Calculated properties

the gas-phase ion-pair formation e⁻ + SiF3(OtBu) → SiF3⁻ + OtBu⁺ (rearranged) + e⁻ was studied in r2SCAN-D4//ωB97X-D3(BJ) (remark: not checked against measurements), where its thermochemical threshold at 0 K equals 8.96 eV.

the gas-phase dissociative electron attachment e⁻ + SH(OiPr) → SH⁻ + OiPr was studied in B2GP-PLYP-D3(BJ)//ωB97X-D3(BJ) (remark: not checked against measurements), where its thermochemical threshold at 0 K equals 0.37 eV.

Within B2GP-PLYP-D3(BJ)//ωB97X-D3(BJ), the gas-phase dissociative ionization e⁻ + AlMe2(OH2) → AlMe(OH2)⁺ + CH3 + 2 e⁻ (remark: not checked against measurements) is found to have a thermochemical threshold at 0 K of 8.51 eV.

the gas-phase dissociative ionization e⁻ + Sn(acac)2 → Sn(acac) + acac⁺ (rearranged) + 2 e⁻ (acac: acetylacetonato) was studied in ωB97M-V//ωB97X-D3(BJ) (remark: not checked against measurements), where its thermochemical threshold at 0 K equals 11.91 eV.

Within r2SCAN-D4//ωB97X-D3(BJ), the electron-induced cleavage of a free Mo(CO)(PH3) molecule into neutral Mo(CO), the PH3⁺ fragment ion and 2 outgoing electrons (remark: not checked against measurements; a ground state's spin is unsure; the neutral has a lower form) is found to have a thermochemical threshold at 0 K of 10.82 eV.

dissociative electron capture by gaseous CH2FCH=CH2 to yield CH2FCHCH and H⁻ (parent molecule: 3-fluoropropene) was studied in r2SCAN-D4//ωB97X-D3(BJ) (remark: not checked against measurements), where its thermochemical threshold at 0 K equals 3.86 eV.

the electron-induced cleavage of a free Mg(SH)2 molecule into neutral Mg(SH), the SH⁺ fragment ion and 2 outgoing electrons was studied in ωB97M-V//ωB97X-D3(BJ) (remark: not checked against measurements), where its thermochemical threshold at 0 K equals 14.01 eV.

the gas-phase dissociative ionization e⁻ + MoCpCl(CO) → MoCpCl + CO⁺ + 2 e⁻ was studied in r2SCAN-D4//ωB97X-D3(BJ) (remark: not checked against measurements), where its thermochemical threshold at 0 K equals 15.59 eV.

Within PBE0-D3(BJ)//ωB97X-D3(BJ), the gas-phase ion-pair formation e⁻ + InMeI2 → InI2⁻ + CH3⁺ + e⁻ (remark: not checked against measurements) is found to have a thermochemical threshold at 0 K of 9.21 eV.

dissociative ionization of gas-phase SnBr2I by electron impact to give SnBrI⁺ + Br + 2e⁻ was studied in ωB97M-V//ωB97X-D3(BJ) (remark: not checked against measurements), where its thermochemical threshold at 0 K equals 10.51 eV.

Within r2SCAN-D4//ωB97X-D3(BJ), the gas-phase dissociative electron attachment e⁻ + Ni(CO)3(SMe2) → Ni(CO)3⁻ + Me2S (remark: not checked against measurements) is found to have a thermochemical threshold at 0 K of -0.45 eV.

the H-loss channel forming RuH(CO)4⁻ in DEA to gaseous RuH2(CO)4 was studied in PBE0-D3(BJ)//ωB97X-D3(BJ) (remark: not checked against measurements), where its thermochemical threshold at 0 K equals 0.35 eV.

dissociative ionization of gas-phase MoOBr4 by electron impact to give MoOBr3⁺ + Br + 2e⁻ was studied in B2GP-PLYP-D3(BJ)//ωB97X-D3(BJ) (remark: not checked against measurements), where its thermochemical threshold at 0 K equals 9.63 eV.

Within ωB97M-V//ωB97X-D3(BJ), electron attachment to an isolated SiF3(NiPr2) molecule with dissociation into neutral SiF3 and the NiPr2⁻ anion (remark: not checked against measurements) is found to have a thermochemical threshold at 0 K of 3.85 eV.

the gas-phase dissociative ionization e⁻ + CuCp(SMe2) → Cu(SMe2)⁺ + Cp + 2 e⁻ was studied in PBE0-D3(BJ)//ωB97X-D3(BJ) (remark: not checked against measurements), where its thermochemical threshold at 0 K equals 8.94 eV.

Within ωB97M-V//ωB97X-D3(BJ), the gas-phase dissociative electron attachment e⁻ + Se(NH2)(OiPr) → Se(OiPr) + NH2⁻ (remark: not checked against measurements) is found to have a thermochemical threshold at 0 K of 1.87 eV.

the dissociative (e,2e) reaction of gas-phase SiClI leading to neutral SiI and the Cl⁺ ion was studied in PBE0-D3(BJ)//ωB97X-D3(BJ) (remark: not checked against measurements), where its thermochemical threshold at 0 K equals 17.23 eV.

the gas-phase ion-pair formation e⁻ + CuCl(thf) → CuCl⁻ + THF⁺ + e⁻ (thf: tetrahydrofuran) was studied in ωB97M-V//ωB97X-D3(BJ) (remark: not checked against measurements), where its thermochemical threshold at 0 K equals 9.34 eV.

Within ωB97M-V//ωB97X-D3(BJ), the gas-phase dissociative ionization e⁻ + Ti(OMe) → Ti + OCH3⁺ (rearranged) + 2 e⁻ (remark: not checked against measurements; a ground state's spin is unsure) is found to have a thermochemical threshold at 0 K of 10.97 eV.

Within r2SCAN-D4//ωB97X-D3(BJ), the gas-phase dissociative electron attachment e⁻ + Mo(NtBu)2(OH)2 → Mo(NtBu)2(OH) + OH⁻ (remark: not checked against measurements) is found to have a thermochemical threshold at 0 K of 2.81 eV.

the gas-phase dissociative electron attachment e⁻ + TiMeCl → TiMe + Cl⁻ was studied in B2GP-PLYP-D3(BJ)//ωB97X-D3(BJ) (remark: not checked against measurements), where its thermochemical threshold at 0 K equals 1.47 eV.

the gas-phase ion-pair formation e⁻ + ZrCl4(OH2) → ZrCl3(OH2)⁺ + Cl⁻ + e⁻ was studied in PBE0-D3(BJ)//ωB97X-D3(BJ) (remark: not checked against measurements), where its thermochemical threshold at 0 K equals 7.59 eV.

Within B2GP-PLYP-D3(BJ)//ωB97X-D3(BJ), the gas-phase dissociative ionization e⁻ + SnMeBr2 → SnBr2 + CH3⁺ + 2 e⁻ (remark: not checked against measurements) is found to have a thermochemical threshold at 0 K of 10.68 eV.

the gas-phase dissociative ionization e⁻ + BMe3(PH3) → BMe2(PH3)⁺ + CH3 + 2 e⁻ was studied in CCSD(T)//ωB97X-D3(BJ) (remark: not checked against measurements), where its thermochemical threshold at 0 K equals 9.11 eV.